First-principles data

Sc₄SbTe₄ (C2/m, #12) by Eliashberg theory (on r2SCAN's linear response, with PBEsol's spin-orbit correction) => Sommerfeld constant from r2SCAN with any spin-orbit coupling correction included 7.93 mJ/(mol K²), Tc (anisotropic Eliashberg, r2SCAN, any SOC correction included) 0.0 K, λ 0.18, Tc (isotropic Migdal–Eliashberg) 0.0 K, λ × mean-squared phonon energy from r2SCAN (SOC correction included, if any) 67 meV², r2SCAN logarithmically averaged phonon energy ħω_log, with the spin-orbit coupling correction if any 15.9 meV
NbPd₇ (C2/m, #12), spin-orbit: if heavy by r2SCAN with the coupling to phonons => Sommerfeld constant from r2SCAN with any spin-orbit coupling correction included 14.57 mJ/(mol K²)
LiSc₃S₄ (Cmmm, #65) by r2SCAN with the coupling to phonons => Sommerfeld constant from r2SCAN with any spin-orbit coupling correction included 9.88 mJ/(mol K²)
BaCoRuP₂ (I4̄m2, #119) by r2SCAN with the coupling to phonons => Sommerfeld constant from r2SCAN with any spin-orbit coupling correction included 4.43 mJ/(mol K²)
NbMoC (Fdd2) by r2SCAN with the coupling to phonons => Sommerfeld constant from r2SCAN with any spin-orbit coupling correction included 4.65 mJ/(mol K²)
Al₃S₄ (Fd3̄m, #227) by r2SCAN with the coupling to phonons => Sommerfeld constant from r2SCAN with any spin-orbit coupling correction included 5.24 mJ/(mol K²)
BaNi₈P₄ (I4/m, #87) by r2SCAN with the coupling to phonons => Sommerfeld constant from r2SCAN with any spin-orbit coupling correction included 26.43 mJ/(mol K²)
YMgAu (P6̄2m, #189) by Eliashberg theory (on r2SCAN's linear response, with PBEsol's spin-orbit correction) => Sommerfeld constant from r2SCAN with any spin-orbit coupling correction included 7.04 mJ/(mol K²), Tc (anisotropic Eliashberg, r2SCAN, any SOC correction included) 0.3 K, λ 0.41, r2SCAN-based isotropic Migdal–Eliashberg critical temperature corrected for spin-orbit interaction where applicable 0.2 K, London magnetic penetration depth of the defect-free crystal (r2SCAN plus any SOC correction) 63 nm, ξ_clean (r²SCAN, incl. spin-orbit coupling correction, if any) 1613 nm
Ca₃MgAl₈ (R3m, #160) by r2SCAN with the coupling to phonons => Sommerfeld constant from r2SCAN with any spin-orbit coupling correction included 16.59 mJ/(mol K²)
PaIn (P6̄m2, #187) by Eliashberg theory (on r2SCAN's linear response, with PBEsol's spin-orbit correction) => Sommerfeld constant from r2SCAN with any spin-orbit coupling correction included 7.59 mJ/(mol K²), Tc (anisotropic Eliashberg, r2SCAN, any SOC correction included) 0.0 K, λ 0.30, Tc (isotropic Migdal–Eliashberg) 0.0 K, λ × mean-squared phonon energy from r2SCAN (SOC correction included, if any) 46 meV², r2SCAN logarithmically averaged phonon energy ħω_log, with the spin-orbit coupling correction if any 11.3 meV
Lu₃Sb₂Se (P3̄m1, #164) by Eliashberg theory (on r2SCAN's linear response, with PBEsol's spin-orbit correction) => Sommerfeld constant from r2SCAN with any spin-orbit coupling correction included 4.82 mJ/(mol K²), Tc (anisotropic Eliashberg, r2SCAN, any SOC correction included) 0.0 K, λ 0.30, r2SCAN-based isotropic Migdal–Eliashberg critical temperature corrected for spin-orbit interaction where applicable 0.0 K, λ × mean-squared phonon energy from r2SCAN (SOC correction included, if any) 49 meV², logarithmically averaged phonon energy ħω_log 11.0 meV
TbCoSi₂ (Cmcm, #63) by r2SCAN with the coupling to phonons => Sommerfeld constant from r2SCAN with any spin-orbit coupling correction included 5.91 mJ/(mol K²)
NiPdSi₂ (Pmc2₁, #26) by r2SCAN with the coupling to phonons => Sommerfeld constant from r2SCAN with any spin-orbit coupling correction included 3.06 mJ/(mol K²)
Nb₄NiGa (P4/mcc, #124) by r2SCAN with the coupling to phonons => Sommerfeld constant from r2SCAN with any spin-orbit coupling correction included 19.09 mJ/(mol K²)
1T-platinum ditelluride by Eliashberg theory (on r2SCAN's linear response, with PBEsol's spin-orbit correction) => Sommerfeld constant from r2SCAN with any spin-orbit coupling correction included 3.67 mJ/(mol K²), Tc (anisotropic Eliashberg, r2SCAN, any SOC correction included) 0.0 K, r2SCAN e-ph coupling parameter λ (incl. SOC correction, if any) 0.35, r2SCAN-based isotropic Migdal–Eliashberg critical temperature corrected for spin-orbit interaction where applicable 0.0 K, λ⟨ω²⟩ 65.2 meV², r2SCAN logarithmically averaged phonon energy ħω_log, with the spin-orbit coupling correction if any 11.0 meV
HfZrN (P3m1, #156) by Eliashberg theory (on r2SCAN's linear response, with PBEsol's spin-orbit correction) => Sommerfeld constant from r2SCAN with any spin-orbit coupling correction included 11.74 mJ/(mol K²), Tc (anisotropic Eliashberg, r2SCAN, any SOC correction included) 7.6 K, λ 0.77, Tc (isotropic Migdal–Eliashberg) 6.5 K, superconducting gap variation across the Fermi surface (r2SCAN, SOC-corrected where applicable) 56 %, London magnetic penetration depth of the defect-free crystal (r2SCAN plus any SOC correction) 67 nm
CeHf₃N₄ (R3̄m, #166) by Eliashberg theory (on r2SCAN's linear response, with PBEsol's spin-orbit correction) => Sommerfeld constant from r2SCAN with any spin-orbit coupling correction included 10.05 mJ/(mol K²), Tc (anisotropic Eliashberg, r2SCAN, any SOC correction included) 0.3 K, λ 0.33, r2SCAN-based isotropic Migdal–Eliashberg critical temperature corrected for spin-orbit interaction where applicable 0.0 K, λ × mean-squared phonon energy from r2SCAN (SOC correction included, if any) 495 meV², logarithmically averaged phonon energy ħω_log 26.4 meV
Ti₃PdC₂ (P6₃/mmc, #194) by r2SCAN with the coupling to phonons => Sommerfeld constant from r2SCAN with any spin-orbit coupling correction included 17.27 mJ/(mol K²)
Nd₅AsSe₄ (Immm, #71), spin-orbit: if heavy by r2SCAN with the coupling to phonons => Sommerfeld constant from r2SCAN with any spin-orbit coupling correction included 16.98 mJ/(mol K²)
Pr₄As₃Se (Cmmm, #65) by r2SCAN with the coupling to phonons => Sommerfeld constant from r2SCAN with any spin-orbit coupling correction included 5.20 mJ/(mol K²)
palladium triphosphide (Im3̄, #204) by r2SCAN with the coupling to phonons => Sommerfeld constant from r2SCAN with any spin-orbit coupling correction included 8.43 mJ/(mol K²)
Ba3Ag3In (Cmcm) by r2SCAN with the coupling to phonons => Sommerfeld constant from r2SCAN with any spin-orbit coupling correction included 17.03 mJ/(mol K²)
Ru₆Ga₅Ge (Cmmm, #65) by r2SCAN with the coupling to phonons => Sommerfeld constant from r2SCAN with any spin-orbit coupling correction included 41.68 mJ/(mol K²)
HfTaN (P4/nmm, #129) by Eliashberg theory (on r2SCAN's linear response, with PBEsol's spin-orbit correction) => Sommerfeld constant from r2SCAN with any spin-orbit coupling correction included 5.11 mJ/(mol K²), Tc (anisotropic Eliashberg, r2SCAN, any SOC correction included) 5.5 K, λ 0.65, Tc (isotropic Migdal–Eliashberg) 4.1 K, superconducting gap variation across the Fermi surface (r2SCAN, SOC-corrected where applicable) 96 %, London magnetic penetration depth of the defect-free crystal (r2SCAN plus any SOC correction) 53 nm